Simulation summary

ωB97X-D3(BJ) predicts that gaseous MgCp(CF3)⁻ (doublet, anion of: (cyclopentadienyl)(trifluoromethyl)magnesium) has a shortest centre–ligand Mg–C bond distance of 2.245 angstrom, a longest center-to-ligand Mg–C distance of 2.491 angstrom and a C–Mg–Ct angle (Ct = cyclopentadienyl centroid) of 118 deg.